| Crystal | Space group | System | Method | Remark | Result |
|---|---|---|---|---|---|
| Pd₄Co₃Sn₂ intermetallic | C2/m, no. 12 | - | PBEsol+SOC | - | density of states within about 0.2 eV of the Fermi level 1.068 states/eV per atom; largest spin moment on one atom 1.589 μB; largest orbital moment on one atom, in size 0.156 μB |
| La₄Ru₄AlGa intermetallic | C2, no. 5 | - | r2SCAN+SOC | - | density of states within about 0.2 eV of the Fermi level 0.460 states/eV per atom |
| ZrTa₂Fe₃ intermetallic | P4/mmm, no. 123 | - | DFT (PBEsol) | - | density of states within about 0.2 eV of the Fermi level 0.759 states/eV per atom; spin polarisation near the Fermi level 60.80 %; shear modulus (Hill average) 64.96 GPa; Young's modulus (Hill average) 176.4 GPa; elastic constant C11 325.9 GPa; elastic constant C12 155.2 GPa |
| Ru₅Pt₄ intermetallic | I4/mmm, no. 139 | under uniaxial strain of +1% in the [110] direction | r2SCAN meta-GGA | - | density of states within about 0.2 eV of the Fermi level 0.853 states/eV per atom; energy relative to the unstrained cell 1.599 meV/atom; uniaxial stress, positive in tension 3.572 GPa |
| Fe₂Ni intermetallic | P3̄m1, no. 164 | - | WC | - | density of states within about 0.2 eV of the Fermi level 1.321 states/eV per atom; spin polarisation near the Fermi level -72.88 %; largest spin moment on one atom 2.639 μB |
| HfCr2TiN2 | Pm | - | SCAN | doubtful | density of states within about 0.2 eV of the Fermi level 0.350 states/eV per atom; spin polarisation near the Fermi level -19.65 %; largest spin moment on one atom 1.699 μB |
| Rh₃Zn intermetallic | Imm2, no. 44 | (100) biaxial strain, ε = -1.5% | DFT (PBEsol) | - | density of states within about 0.2 eV of the Fermi level 0.670 states/eV per atom; mean Fermi velocity 4.293 10⁵ m/s; energy relative to the unstrained cell 9.232 meV/atom; mean in-plane stress, positive in tension -7.177 GPa |
| MnIr₂Al₃ intermetallic | P4/mmm, no. 123 | (110) biaxial strain, ε = -3.6% | DFT (PBEsol) | - | density of states within about 0.2 eV of the Fermi level 0.424 states/eV per atom; spin polarisation near the Fermi level -68.33 %; largest spin moment on one atom 1.388 μB; energy relative to the unstrained cell 48.08 meV/atom; mean in-plane stress, positive in tension -17.93 GPa |